First-principles data

1. H/Si(100)-(2×1) (two H per dimer, one on each atom), one impact of a neutral 25 eV Kr atom, incident along the normal, aimed at a point 0.1 Å from the highest Si atom, on a line that passes 0.58 Å from H 1.4 Å above the top and 0.10 Å from Si at the top, slab at 0 K, depths below the host's highest atom, negative above it: r2SCAN molecular dynamics (remark: one trajectory, not a mean) instantaneous slab kinetic energy (t = 435.9 fs) 4.72 eV
2. surface-fluorinated monoclinic HfO2(-111) (F areal density 18.3 nm⁻²), one impact of a neutral 25 eV Ar atom, incident at 30° from the normal, on a line that passes 1.02 Å from F 1.2 Å above the top and 1.97 Å from F 1.0 Å above the top, slab at 0 K, depths below the host's highest atom, negative above it: r2SCAN molecular dynamics (remark: the total energy wasn't well conserved; one trajectory, not a mean) instantaneous slab kinetic energy (t = 33.1 fs) 7.72 eV, instantaneous slab kinetic energy (t = 43.4 fs) 8.61 eV, instantaneous slab kinetic energy (t = 79.5 fs) 12.55 eV, instantaneous slab kinetic energy (t = 95.4 fs) 9.60 eV, instantaneous slab kinetic energy (t = 112 fs) 6.41 eV, instantaneous slab kinetic energy (t = 145.5 fs) 7.87 eV
3. Si0.5Ge0.5(100)-2×1 passivated with one chlorine atom per dimer atom, one impact of a neutral 15 eV Ar atom, incident along the normal, on a line that passes 0.53 Å from Cl 2.0 Å above the top and 1.22 Å from Ge at the top, slab at 0 K, depths below the host's highest atom, negative above it: r2SCAN molecular dynamics (remark: one trajectory, not a mean) instantaneous slab kinetic energy (t = 1.3 fs) 0.00 eV, instantaneous slab kinetic energy (t = 8.9 fs) 0.00 eV, instantaneous slab kinetic energy (t = 16.6 fs) 0.02 eV, instantaneous slab kinetic energy (t = 25 fs) 0.70 eV, instantaneous slab kinetic energy (t = 29.2 fs) 2.34 eV, instantaneous slab kinetic energy (t = 41.7 fs) 5.01 eV
4. β-Si3N4(0001), bare and reconstructed, one impact of a neutral 50 eV Ar atom, incident at 55° from the normal, on a line that passes 0.82 Å from N 0.5 Å below the top and 1.53 Å from Si 1.9 Å below the top, slab at 0 K, depths below the host's highest atom, negative above it: r2SCAN molecular dynamics (remark: one trajectory, not a mean) instantaneous slab kinetic energy (t = 25.9 fs) 0.03 eV, instantaneous slab kinetic energy (t = 30.2 fs) 0.31 eV, instantaneous slab kinetic energy (t = 42.1 fs) 12.91 eV, instantaneous slab kinetic energy (t = 43.4 fs) 14.92 eV, instantaneous slab kinetic energy (t = 56.7 fs) 23.90 eV, instantaneous slab kinetic energy (t = 87.2 fs) 14.84 eV